Calculated properties

* Ba2ZnN2 (I4/mmm), (101) surface plane, top layer Ba, then N: r²SCAN (remark: The ionisation energy lies outside the usual range, so it may be wrong) outer atoms move out from slab middle (Ba) -0.10 Å
* ordered Sr0.5Ca0.5TiO3 (Pmc21), (010) surface plane, top layer 2 O, then O, from the bulk band edges: HSE electron affinity 3.18 eV
* chalcopyrite CdSiP2, interstitial cadmium diffusion, ion charge: 2, path: the easiest: r2SCAN on a learned potential's paths migration barrier 0.17 eV
* rutile SnO2 (P42/mnm), Zn on Sn's site next to Zn on Sn's site: HSE (remark: the host may rearrange around Zn_Sn–Zn_Sn(-1)) net spin moment (charge -1) 1 μB
* rock-salt MnN (Fm-3m), (210) surface, ending in half a plane of MnN over MnN: r²SCAN tensile surface stress averaged over directions 3.4 N/m
* ordered Mg0.5Zn0.5S (P-4m2), sulfur self-interstitial: HSE transition level above valence band (+1/0) 0.36 eV, transition level below conduction band (+1/0) 3.45 eV, transition level above valence band (0/-2) 3.36 eV, transition level below conduction band (0/-2) 0.45 eV
* LaV2O6(IO3) (Pbcm), lanthanum self-interstitial: r2SCAN with HSE06 band edges (remark: further charges may be stable) unpaired electrons (charge +3) 0.00, unpaired electrons (charge +2) 1, unpaired electrons (charge 0) 1
* Rb4CdBr6 (R-3c), (01-12) surface plane, top layer Br, then 2 Rb and, on the other side, top layer Br, then Rb: r2SCAN+rVV10 mean surface energy 0.29 J/m², filled surface states above valence top 0.71 eV, mean tensile surface stress averaged over directions 0.1 N/m
* NaCl-type HoPo, (110) surface plane, top layer HoPo, then HoPo: r2SCAN+rVV10 surface energy 0.77 J/m²
* pyrite-type RuS2 (Pa-3), Se on S's site, in the growth that favours it most: r2SCAN with HSE06 band edges formation energy with Fermi level at valence band top (charge 0) 0.23 eV
* Zn5TeSe4 (I-4m2), Al on Zn's site, site 4e at 0 0 0.4, in the growth that favours it most: r2SCAN with HSE06 band edges formation energy with Fermi level at valence band top (charge +1) -1.18 eV, formation energy with Fermi level at valence band top (charge 0) 0.88 eV
* Ti3Ga2O (P4132): r²SCAN nearest neighbours (Ti–O) 2.13 Å, nearest neighbours (Ga–Ga) 2.53 Å
* Ba2TeSe2 (I4/mmm), P on Se's site: r2SCAN+rVV10 with HSE06 band edges zero phonon line (electron capture at charge 0) 1.20 eV, relaxation energy (electron capture at charge 0) 0.43 eV, mean phonon energy (electron capture at charge 0) 15 meV, lower bound on the Huang Rhys factor (electron capture at charge 0) 27.9, classical barrier to nonradiative capture (electron capture at charge 0) 0.35 eV, emission peak if radiative (electron capture at charge 0) 0.77 eV
* Ba2CaMoO6 (Fm-3m), neutral vacancy on the oxygen sublattice, oxygen chemical potential at its upper limit: r²SCAN formation energy 4.42 eV
* Si (Ia-3), (211) surface, ending in Si over Si, Si and 2 Si: r²SCAN outer atoms move out from slab middle (Si) -0.74 Å
* chalcopyrite BeSiN2, phosphorus atom occupying a silicon lattice site: DD-RSH-CAM transition level above valence band (+1/0) 5.74 eV, transition level below conduction band (+1/0) 0.07 eV
* Sr2GeO4 (Pna21), lanthanum atom occupying a strontium lattice site, 4a site at (0.13, 0.73, 0.77): r2SCAN with HSE06 band edges unpaired electrons (charge +1) 0.00, unpaired electrons (charge 0) 1, unpaired electrons (charge -1) 0.00
* α′-FeCo, dilute Al solute: r²SCAN (remark: it replaces Fe; with a chemical potential of -0.43 eV for the replaced atom) heat of solution from its element -1.13 eV
* InAl2P3 (Cc), cobalt atom occupying an indium lattice site, at the chemical potential limit most favorable to the defect: r2SCAN with HSE06 band edges formation energy with Fermi level in mid gap 1.70 eV
* AlN, yttrium–hafnium complex (Y_Al–Hf_Al): HSE (remark: shallow levels aren't counted) highest stable charge 1 e, lowest stable charge -1 e
* Mg(H2SO4)2(HSO4)2 (P21/c), (010) surface plane, top layer 2 H (out of H2O), then O (out of H2O) and O, from the bulk band edges: HSE electron affinity 0.99 eV
* ordered PbZr0.5Ti0.5O3 (R3m), iron atom occupying a titanium lattice site: r2SCAN with HSE06 band edges (remark: further charges may be stable) transition level above valence band (+1/-1) 0.93 eV, transition level below conduction band (+1/-1) 2.96 eV, transition level above valence band (-1/-2) 3.02 eV, transition level below conduction band (-1/-2) 0.86 eV
* InO (I4/mmm), vacancy on the oxygen sublattice: DD-RSH-CAM transition level above valence band (+2/+1) 1.80 eV, transition level below conduction band (+2/+1) 0.54 eV, transition level above valence band (+1/0) 1.83 eV, transition level below conduction band (+1/0) 0.51 eV
* TiV3O9 (C2/c), (001) surface plane, top layer O, then TiO: r²SCAN work function 7.40 eV